Simulation summary

AlO6SbSr2 (Fm-3m)
functional: r²SCAN
highest NQR transition frequency for O: 1.73 MHz

CeO6Tl2U (Fm-3m)
functional: r²SCAN
highest NQR transition frequency for O: 0.244 MHz

Br6Fr2Mn (Fm-3m)
functional: r2SCAN+U+rVV10
highest NQR transition frequency for Br: 159 MHz

double perovskite Ba2MoNiO6
functional: r2SCAN+U
highest NQR transition frequency for O: 0.669 MHz

K2O6UZr (Fm-3m)
functional: r²SCAN
highest NQR transition frequency for O: 0.306 MHz

Cs2NaCuCl6 (Fm-3m)
functional: r2SCAN+rVV10
highest NQR transition frequency for Cl: 18.1 MHz

LiAgRuBr6 (P-31c)
functional: r2SCAN+rVV10
highest NQR transition frequency for Ru: 29.9 MHz
V_zz at the Br nucleus: 35.3 ×10²¹ V/m²
EFG asymmetry parameter η at the Br site: 0.31
magnitude of e²qQ/h at the Br site: 263 MHz
highest NQR transition frequency for Br: 134 MHz

TlAgThCl6 (P-31c)
functional: r2SCAN+rVV10
highest NQR transition frequency for Th: 114 MHz
V_zz at the Cl nucleus: -3.68 ×10²¹ V/m²
EFG asymmetry parameter η at the Cl site: 0.40
magnitude of e²qQ/h at the Cl site: 7.27 MHz
highest NQR transition frequency for Cl: 3.73 MHz

K2O6PbU (Fm-3m)
functional: r²SCAN
highest NQR transition frequency for O: 1.53 MHz

Cs2KAlCl6 (Fm-3m)
functional: r2SCAN+rVV10
highest NQR transition frequency for Cl: 9.90 MHz

BaH6NaRh (F-43m)
functional: r²SCAN
highest NQR transition frequency for H: 0.055 MHz